* In6GaTe4Se3 (Cm): r2SCAN meta-GGA a-axis length 7.366 Å, b lattice parameter 4.253 Å, c-axis lattice parameter 24.77 Å
* Zr3FeN (110) (Cmcm), 9.3 Å thick film: r²SCAN+rVV10 E_vac − E_F 3.16 eV
* InAl3SbAs3 (P1): PET-OMat-S (machine-learned potential) formation enthalpy -0.32 eV/atom
* Sr2AuIn3 (Cm), (010) surface, 7.3 Å film: HSE12 E_vac − E_F 3.55 eV